DFT results

Formula; Space group; Theory; Result
Ba2Ga5Al3; Ibam; DFT (r2SCAN); interband ε_2 averaged over 800–2500 nm 29
CeCuNTe; P4/nmm; DFT (r2SCAN); "hull distance 2 meV per atom; E_coh 4.88 eV/atom; calculated density 7.41 g cm⁻³; E_form (SOC) -1.147 eV/atom"
MgRh2Se4; Fd-3m; DFT (r2SCAN); "electric field gradient (EFG) V_zz at magnesium nuclei 0.00 ×10²¹ V/m²; electric field gradient (EFG) V_zz at rhodium nuclei -3.52 ×10²¹ V/m²; EFG asymmetry (Rh) 0.00; electric field gradient (EFG) V_zz at selenium nuclei -3.45 ×10²¹ V/m²; EFG asymmetry (Se) 0.00"
Mg2B; R-3m; DFT (r2SCAN); K_0 69 GPa